{"compound": "MoSi2", "space_group": "I4/mmm", "system": "Mo excess of 0.2 at.%", "method": "RPBE + dilute-defect thermodynamics", "remark": "the same calculation in r2SCAN missed its lab check on diffusion in compounds; may not be converged with the cell's size", "effective diffusion activation energy, Si vacancy mechanism, c direction, 300 °C, including vacancy formation and migration [eV]": 1.94}